cadmium zinc sulfide (CdZnS2) (R3m), (11-20)-oriented surface, 9.9 Å slab by HSE06@PBE => electron affinity 3.82 eV
r-boron nitride (R3m), 2D sheet, 2 ML by r²SCAN+rVV10 (remark: doubtful) => electron affinity 0.90 eV [observed: BN (cubic, F-43m): electron affinity = -0.3 eV]
Pb4S2SeTe (R3m), (11-20)-oriented surface, 6.6 Å slab by r2SCAN meta-GGA => electron affinity 3.88 eV
Al2SSe (P-3m1), 2D sheet, 2 ML by PBEsol+D3 => electron affinity 4.26 eV
Hf2SSe3 (C2/m), 2D sheet, 3 ML by HSE06@PBE => electron affinity 4.77 eV
Cd2SnO4 (cadmium stannate), (010) surface slab, thickness ~10 Å, Ge replacing the outermost Cd atoms by DFT (PBEsol) => electron affinity 4.57 eV
theta-aluminum oxide, (100)-oriented surface, 17.4 Å slab by DFT (PBE) => electron affinity 2.63 eV [observed: Al2O3 (amorphous): electron affinity = 3 eV]
In2TeSe (R3m), sheet, 1 layer by PBE+D3(BJ) (remark: doubtful) => electron affinity 4.16 eV